Simulation summary

## amorphous In-Zn oxide (In:Zn = 1:2), Zn atom (neighbours O at 1.94, 2.02 and 2.03 Å; H at 1.64 Å; nearest metal Zn at 2.62 Å; 1.64 Å from the defect) at an O vacancy with one H 3.9 Å away (charge -1; as H on metal; the missing O was bonded to 1 In and 3 Zn; the metals nearest to the vacant site are In at 1.7 Å, Zn at 1.8 Å, In at 2.4 Å, In at 2.5 Å and Zn at 3.2 Å)
HSE06 ΔSCF on r2SCAN geometries results
remark: not checked against measurements; a learned potential made the glass; it may ionize in a larger cell; metals trap two of the electrons, and in HSE06 such forms are almost never as stable as charge +1; includes a lasting rearrangement of the glass; without the cell's charged background, about 0.2 eV higher per unit of positive charge
Zn 2p core-level shift (CLS) from the mean Zn binding energy in the pristine film: 0.36 eV

## gallium zinc oxide (amorphous, 1 Ga per 1 Zn), Zn atom (with a share of the trapped electrons; neighbours O at 1.92, 2.04 and 2.14 Å; nearest metal Ga at 2.35 Å; 2.36 Å from the defect) at an O vacancy holding one H (charge -1; as H on metal; the missing O was bonded to 2 Ga and 1 Zn; nearest metals Ga at 1.8 Å, Ga at 1.8 Å, Zn at 2.4 Å, Zn at 3.0 Å and Zn at 3.3 Å)
r2SCAN ΔSCF results
remark: not checked against measurements; a learned potential made the glass; metals trap two of the electrons; without the cell's charged background, about 0.2 eV higher per unit of positive charge
Zn 2p core-level shift (CLS) from the mean Zn binding energy in the pristine film: -0.06 eV

## amorphous In-Ga-Zn oxide (In:Ga:Zn = 1:3:6), Zn atom (neighbours O at 1.93, 2.00 and 2.05 Å; H at 1.66 Å; nearest metal Zn at 2.92 Å; 1.66 Å from the defect) at an O vacancy holding two H (charge 0; as two H on metals; the missing O was bonded to 4 Zn; nearest metals Zn at 1.8 Å, Zn at 2.1 Å, Zn at 2.4 Å, Zn at 2.8 Å and Ga at 3.4 Å)
HSE06 ΔSCF on r2SCAN geometries results
remark: not checked against measurements; a learned potential made the glass
Zn 2p core-level shift (CLS) from the mean Zn binding energy in the pristine film: 0.21 eV

## gallium zinc oxide (amorphous, 1 Ga per 2 Zn), Zn atom (neighbours O at 1.86, 1.91 and 1.94 Å; nearest metal Zn at 2.76 Å; 2.15 Å from the defect) at an O vacancy (charge +2; the missing O was bonded to 3 Zn; nearest metals Zn at 2.1 Å, Zn at 2.7 Å, Zn at 2.7 Å, Ga at 3.2 Å and Zn at 3.3 Å)
r2SCAN ΔSCF results
remark: not checked against measurements; a learned potential made the glass; includes a lasting rearrangement of the glass; without the cell's charged background, about 0.2 eV higher per unit of positive charge
Zn 2p core-level shift (CLS) from the mean Zn binding energy in the pristine film: 0.66 eV

## In-Ga-Zn oxide (amorphous, 1:4:1 metal atomic ratio), Zn atom (neighbours O at 1.94, 1.96, 2.01, 2.14 and 2.23 Å; nearest metal Ga at 2.75 Å), defect-free quenched configuration #6
LAK ΔSCF on r2SCAN geometries results
remark: not checked against measurements; a learned potential made the glass
Zn 2p core-level shift (CLS) from the mean Zn binding energy in the pristine film: -0.06 eV

## amorphous In-Ga-Zn oxide (In:Ga:Zn = 1:1:2), Zn atom (with a share of the trapped electrons; neighbours O at 1.93, 1.95 and 1.98 Å; nearest metal Ga at 2.47 Å; 1.49 Å from the defect) at an O vacancy (charge 0; the missing O was bonded to 2 Ga and 1 Zn; nearest metals Zn at 1.5 Å, Ga at 1.8 Å, Ga at 2.1 Å, Zn at 3.1 Å and Zn at 3.3 Å)
r2SCAN ΔSCF results
remark: not checked against measurements; a learned potential made the glass; includes a lasting rearrangement of the glass
Zn 2p core-level shift (CLS) from the mean Zn binding energy in the pristine film: -0.53 eV

## a-InGaZnO₄ cooled at a rate of 3 × 10¹² K/s, Zn atom (with a share of the trapped electrons; neighbours O at 1.94, 2.08 and 2.32 Å; H at 1.75 Å; nearest metal Ga at 2.53 Å; 1.33 Å from the defect) at an O vacancy holding one H (charge -1; as H on metal; the missing O was bonded to 1 In, 1 Ga and 2 Zn; nearest metals Zn at 1.3 Å, Ga at 1.9 Å, Zn at 1.9 Å, In at 2.6 Å and Ga at 3.2 Å)
r2SCAN ΔSCF results
remark: not checked against measurements; a learned potential made the glass; it may ionize in a larger cell; metals trap two of the electrons, and in HSE06 such forms are almost never as stable as charge +1; without the cell's charged background, about 0.2 eV higher per unit of positive charge
Zn 2p core-level shift (CLS) from the mean Zn binding energy in the pristine film: -0.02 eV

## In-Ga-Zn oxide (amorphous, 2:3:1 metal atomic ratio), Zn atom (neighbours O at 1.88, 1.94, 1.97 and 2.07 Å; nearest metal Zn at 2.65 Å; 2.69 Å from the defect) at interstitial H (charge +1; as a hydroxyl; nearest metals Zn at 2.5 Å, In at 2.7 Å, Zn at 2.7 Å, In at 2.8 Å and Ga at 3.1 Å)
r2SCAN ΔSCF results
remark: not checked against measurements; a learned potential made the glass; includes a lasting rearrangement of the glass; without the cell's charged background, about 0.2 eV higher per unit of positive charge
Zn 2p core-level shift (CLS) from the mean Zn binding energy in the pristine film: -0.23 eV